Task: estimate the PBEsol result for TaMo₂TiSi₄ [Pmm2] (remark: without LO-TO splitting).
Answer: highest-frequency Γ mode without LO–TO splitting 423 cm⁻¹

Task: estimate the SevenNet-l3i5 (machine-learned potential) result for ordered Hf₀.₂₅Zr₀.₂₅Ti₀.₅N [Pmm2].
Answer: softest optical mode frequency at q = 0 (negative if unstable) 120.5 cm⁻¹

Task: estimate the HSE06 result for orthorhombic SnCd₂O₄ ((100) biaxial strain, ε = -2.4%).
Answer: computed band gap 2.2 eV

Task: estimate the SevenNet-l3i5 (machine-learned potential) result for NiPtCo₂Cu₂ [P4/mmm] (remark: without LO-TO splitting).
Answer: highest-frequency Γ mode without LO–TO splitting 305 cm⁻¹

Task: estimate the MACE-MPA-0+D3(BJ) (machine-learned potential) result for SrCuBi [P63/mmc].
Answer: E_f -0.5 eV/atom

Q: What does HSE06+D3 give for yellow HgI₂ [Cmc2₁] (at a pressure of 0.5 GPa)?
A: The softest optical mode frequency at q = 0 (negative if unstable) is 11.15 cm⁻¹.

Q: What does PBEsol give for SnPb₃MgS₅ [R3m] (-3.6% strain applied along the [0001] axis)?
A: The strain-induced change in total energy is 5.746 meV atom⁻¹ and the uniaxial stress (tension positive) is -2.087 GPa.

Task: estimate the rVV10 result for MoNb₂S₅Se [Cm].
Answer: E_f -1.0 eV/atom